With DFT (r2SCAN), we obtain for B4PAs2Sb in R3m, No. 160 a harmonic average of the effective mass of holes over crystal directions of 0.267 m0.
With DFT (r2SCAN), we obtain for Mg3ZnSeTe3 in R3m a harmonic average of the effective mass of holes over crystal directions of 0.398 m0.
With DFT (r2SCAN), we obtain for Ga3AlSbP3 in Pm, No. 6 a harmonic average of the effective mass of holes over crystal directions of 0.216 m0.
With AM05, we obtain for Ba2Mg2P2O in I4/mmm, No. 139 (remark: doubtful) a harmonic average of the effective mass of holes over crystal directions of 0.545 m0.
Calculations on La4Lu2O9 in P-3m1, No. 164 with DFT (r2SCAN) yield a harmonic average of the effective mass of holes over crystal directions of 2.008 m0.
With DFT (r2SCAN), we obtain for Cd2Mg3ZnSe6 in P1, No. 1 a harmonic average of the effective mass of holes over crystal directions of 0.475 m0, a Hill shear modulus of 18.19 GPa, a VRH-averaged elastic modulus E of 48.90 GPa, a Poisson's ratio (Voigt–Reuss–Hill average) of 0.344 and a longitudinal sound velocity v_l (polycrystalline) of 4.181 km s⁻¹.
With r²SCAN+D3(BJ), we obtain for AlIn2GaTe2SeS in Cm, No. 8 a harmonic average of the effective mass of holes over crystal directions of 0.391 m0, a Γ-point frequency of the computational cell's topmost phonon branch of 372.8 cm-1 and a ΔE_mix vs. Cm In3GaTe2SeS and Cm Al3GaTe2SeS of 3.385 meV atom⁻¹.
With rVV10, we obtain for Si2STe3 in Cm (remark: doubtful: the gap is so narrow that the bands may be inverted) a harmonic average of the effective mass of holes over crystal directions of 1.233 m0.